First-principles data

- melt-quenched amorphous Al0.34Ti0.13Te0.53O1.83: r²SCAN+rVV10 (remark: a learned potential made the glass; this method failed its lab check; its conductivities tend to be low) κAF at 600 K 0.765 W m⁻¹ K⁻¹
- amorphous Al56Si30P14 oxide: r²SCAN+rVV10 (remark: a learned potential made the glass; the cells have voids; this method failed its lab check; its conductivities tend to be low) κAF at 600 K 1.18 W m⁻¹ K⁻¹
- melt-quenched amorphous Hf0.54Ti0.22Ta0.13Zr0.11O2.06: r²SCAN+rVV10 (remark: a learned potential made the glass; this method failed its lab check; its conductivities tend to be low) κAF at 600 K 1.04 W m⁻¹ K⁻¹
- amorphous Si73Y11Al10Mg6 oxynitride with 20% N: r²SCAN+rVV10 (remark: a learned potential made the glass; this method failed its lab check; its conductivities tend to be low) κAF at 100 K 0.443 W m⁻¹ K⁻¹, κAF at 150 K 0.648 W m⁻¹ K⁻¹, κAF at 200 K 0.795 W m⁻¹ K⁻¹, κAF at 250 K 0.903 W m⁻¹ K⁻¹, κAF at 400 K 1.09 W m⁻¹ K⁻¹, κAF at 500 K 1.16 W m⁻¹ K⁻¹
- melt-quenched amorphous Ta0.35La0.34Hf0.31O2: r²SCAN+rVV10 (remark: a learned potential made the glass; this method failed its lab check; its conductivities tend to be low) κAF at 100 K 0.370 W m⁻¹ K⁻¹, κAF at 150 K 0.495 W m⁻¹ K⁻¹, κAF at 200 K 0.586 W m⁻¹ K⁻¹, κAF at 250 K 0.653 W m⁻¹ K⁻¹, κAF at 400 K 0.761 W m⁻¹ K⁻¹, κAF at 500 K 0.794 W m⁻¹ K⁻¹
- melt-quenched amorphous Zn0.7Sn0.3Ox: r²SCAN+rVV10 (remark: a learned potential made the glass; this method failed its lab check; its conductivities tend to be low) κAF at 600 K 0.905 W m⁻¹ K⁻¹
- melt-quenched amorphous Hf0.81Al0.19O1.91: r²SCAN+rVV10 (remark: a learned potential made the glass; this method failed its lab check; its conductivities tend to be low) κAF at 100 K 0.402 W m⁻¹ K⁻¹, κAF at 150 K 0.568 W m⁻¹ K⁻¹, κAF at 200 K 0.699 W m⁻¹ K⁻¹, κAF at 250 K 0.797 W m⁻¹ K⁻¹, κAF at 400 K 0.959 W m⁻¹ K⁻¹, κAF at 500 K 1.01 W m⁻¹ K⁻¹
- melt-quenched amorphous Ge0.33As0.12Se0.55: r²SCAN+rVV10 (remark: a learned potential made the glass; this method failed its lab check; its conductivities tend to be low) κAF at 600 K 0.169 W m⁻¹ K⁻¹